DFT results

Calculations on interstitial O near the orthorhombic Hf0.5Zr0.5O2(100)/amorphous SiO2 interface (1.2 Å into the amorphous SiO2 from interface 1, bonded to 1 O + 1 Si at charge +2, bonded to 1 Hf + 1 Si at charge -2) with HISS (remark: one site in one model; shallow levels aren't counted; includes a wider rearrangement of the stack; the defect moves or rebonds away from this site; its depth differs with its charge) yield a favoured charge state with the Fermi level at the valence band edge of orthorhombic Hf0.5Zr0.5O2 of 2 e and a favoured charge state with the Fermi level at the conduction band edge of orthorhombic Hf0.5Zr0.5O2 of -2 e.